Simulation summary

Q: What does DFT-r2SCAN give for Ca2BiZnO5 [#36]?
A: The maximum phonon gap width Δω_max is 8 cm⁻¹.

Task: estimate the DFT-r2SCAN result for Sr8Mg2Au [#12].
Answer: magnitude of the Au quadrupole coupling constant 235 MHz and highest NQR transition frequency for Au 127 MHz

Q: What does DFT-r2SCAN give for Tm on AlN(0001)?
A: The interface energy E_int is 0.04 J m-2.

Task: estimate the DFT-r2SCAN result for Ba2ZnPtO6 [#225].
Answer: magnon stiffness 323 meV Å² and micromagnetic exchange constant 1.9 pJ/m

Task: estimate the DFT-r2SCAN result for La2PtAu2 [C2/m].
Answer: electric field gradient (EFG) Vzz at platinum nuclei -30.8 ×10²¹ V/m² and (Vxx − Vyy)/Vzz at the Pt site 0.78

Task: estimate the DFT-r2SCAN result for SrAuSn2 [#11].
Answer: magnitude of the Au quadrupole coupling constant 129 MHz and highest NQR transition frequency for Au 64.6 MHz

Q: What does HSE06 + spin-orbit coupling give for electrons in Bi3Te2S [P-3m1]?
A: The thermoelectric power (TEP) at 900 K with doping of 1e+18 per cubic centimetre is 0 μV/K and the thermoelectric power (TEP) at 900 K with doping of 1e+19 per cubic centimetre is -3 μV/K.

Q: What does HSE06 + spin-orbit coupling give for p-type transport in NaCuO [#139] (remark: The holes are so heavy that they may hop rather than move in bands, which the calculation assumes)?
A: The thermoelectric power (TEP) at room temperature with doping of 1e+18 per cubic centimetre is 736 μV/K, the thermoelectric power (TEP) at room temperature with doping of 1e+19 per cubic centimetre is 538 μV/K, the thermoelectric power (TEP) at room temperature with doping of 1e+20 per cubic centimetre is 341 μV/K and the thermoelectric power (TEP) at room temperature with doping of 1e+21 per cubic centimetre is 153 μV/K.

Q: What does r²SCAN+rVV10 give for Mg3In2Se6 [#146]?
A: The rms vibrational amplitude of magnesium in the c direction at 298 K is 0.135 Å, the r.m.s. amplitude of thermal vibration of Mg transverse to the c-axis at T = 298 K is 0.127 Å, the rms vibrational amplitude of indium in the c direction at 298 K is 0.122 Å, the r.m.s. amplitude of thermal vibration of In transverse to the c-axis at T = 298 K is 0.125 Å, the rms vibrational amplitude of selenium in the c direction at 298 K is 0.124 Å and the r.m.s. amplitude of thermal vibration of Se transverse to the c-axis at T = 298 K is 0.122 Å.

Q: What does DFT-r2SCAN give for the 197Au Mössbauer spectrum of YAu2Zn4 [P42/mnm]?
A: The nuclear quadrupole splitting of Au is 2.18 mm/s, the electric field gradient (EFG) Vzz at gold nuclei is 19.6 ×10²¹ V/m² and the (Vxx − Vyy)/Vzz at the Au site is 0.55.

Q: What does r²SCAN+rVV10 with HSE06 band edges give for rock-salt MgO(100) grown on cubic PbSe(100) (remark: this method missed its lab check)?
A: The CBO (MgO relative to PbSe) is 4.64 eV.

Q: What does r²SCAN+rVV10 give for Mg4Te3Se [R3m]?
A: The rms vibrational amplitude of magnesium in the c direction at 298 K is 0.142 Å, the r.m.s. amplitude of thermal vibration of Mg transverse to the c-axis at T = 298 K is 0.141 Å, the rms vibrational amplitude of tellurium in the c direction at 298 K is 0.133 Å, the r.m.s. amplitude of thermal vibration of Te transverse to the c-axis at T = 298 K is 0.134 Å, the rms vibrational amplitude of selenium in the c direction at 298 K is 0.126 Å and the r.m.s. amplitude of thermal vibration of Se transverse to the c-axis at T = 298 K is 0.121 Å.

Task: estimate the r²SCAN with HSE06 band edges result for the Te self-interstitial in Be5Te3Se2 [#119].
Answer: (0/-2) level relative to the valence band maximum 2.32 eV and (0/-2) level's depth below the conduction band minimum 0.34 eV

Task: estimate the r²SCAN + spin-orbit coupling result for FePd4Zn3 [#123].
Answer: iron orbital moment m_orb for S ∥ c 0.079 μB and local orbital moment on Fe for spin quantisation along the a axis 0.050 μB

Task: estimate the DFT-r2SCAN result for a La3Te4/InAlAs2(001) Schottky junction.
Answer: interface energy E_int 0.04 J m-2

Task: estimate the DFT-r2SCAN result for CeCdSn2 [#123].
Answer: lowest plasmon frequency 12.90 eV

Task: estimate the r²SCAN + spin-orbit coupling result for Mn3Ni [#194].
Answer: m_orb(Mn) for M ∥ b 0.010 μB and manganese orbital moment m_orb for S ∥ c 0.010 μB

Task: estimate the DFT-r2SCAN result for LaIrCuGe2 [#119].
Answer: electric field gradient (EFG) Vzz at iridium nuclei -15.2 ×10²¹ V/m² and (Vxx − Vyy)/Vzz at the Ir site 0.00

Q: What does DFT-r2SCAN give for Ti3NbCo [#12]?
A: The mean spins by Hirshfeld partitioning (Co) is 1.21 μB.

Task: estimate the GW (G0W0 from r²SCAN) result for Zr2TiPd4Sb4 [I-42m].
Answer: theoretical bandgap 0.71 eV

Task: estimate the r²SCAN+rVV10 result for C15 PrMg2(110) grown on cubic Y3Al5O12(110) (remark: this method failed a lab check: work of separation).
Answer: ideal work of separation 2.13 J m-2

Task: estimate the DFT-r2SCAN result for the 193Ir Mössbauer spectrum of SrIrGe [P63/mmc].
Answer: nuclear quadrupole splitting of Ir 2.05 mm/s, electric field gradient (EFG) Vzz at iridium nuclei 13.3 ×10²¹ V/m² and (Vxx − Vyy)/Vzz at the Ir site 0.00

Q: What does r²SCAN with HSE06 band edges give for Cl incorporated on the O sublattice in strontium metaniobate [#14] (site 4e at 0.25 0.14 0.37, in the growth that favours it most) (remark: further charges may be stable)?
A: The E_form (EF at midgap) is 0.07 eV.

Task: estimate the DFT-r2SCAN result for Y6RuS4 [#63].
Answer: universal anisotropy index (5G_V/GR + KV/KR − 6) 0.47

Task: estimate the DFT-r2SCAN result for Ba2CaRuO6 [#225].
Answer: Curie transition temperature 85 K

Q: What does DFT-r2SCAN give for Ba3Pd7Au2 [#166]?
A: The electric field gradient (EFG) Vzz at gold nuclei is -28.4 ×10²¹ V/m², the (Vxx − Vyy)/Vzz at the Au site is 0.00, the magnitude of the Au quadrupole coupling constant is 375 MHz and the highest NQR transition frequency for Au is 188 MHz.

Task: estimate the DFT-r2SCAN result for La2Pd3AuZn4 [#115].
Answer: electric field gradient (EFG) Vzz at gold nuclei 7.04 ×10²¹ V/m² and (Vxx − Vyy)/Vzz at the Au site 0.00

Task: estimate the r²SCAN+rVV10 with HSE06 band edges result for zinc-blende ZnTe(111)B grown on rhombohedral GeSb2Te4(0001) (remark: this method missed its lab check).
Answer: VBO (ZnTe relative to GeSb2Te4) 0.22 eV and CBO (ZnTe relative to GeSb2Te4) 2.13 eV

Q: What does DFT-r2SCAN give for GdIrGe2 [#71]?
A: The electric field gradient (EFG) Vzz at iridium nuclei is -16.1 ×10²¹ V/m², the (Vxx − Vyy)/Vzz at the Ir site is 0.84, the magnitude of the Ir quadrupole coupling constant is 317 MHz and the highest NQR transition frequency for Ir is 176 MHz.

Q: What does DFT-r2SCAN give for ScAuGe [#187]?
A: The electric field gradient (EFG) Vzz at gold nuclei is 0.42 ×10²¹ V/m², the (Vxx − Vyy)/Vzz at the Au site is 0.00, the magnitude of the Au quadrupole coupling constant is 5.61 MHz and the highest NQR transition frequency for Au is 2.81 MHz.

Q: What does DFT-r2SCAN give for Ba2YbTaO6 [R-3]?
A: The average electron effective mass is 13.00 m_0.

Q: What does r²SCAN+rVV10 give for the 193Ir Mössbauer spectrum of La6IrBr11 [C2/m]?
A: The nuclear quadrupole splitting of Ir is 14.80 mm/s, the electric field gradient (EFG) Vzz at iridium nuclei is 95.8 ×10²¹ V/m² and the (Vxx − Vyy)/Vzz at the Ir site is 0.09.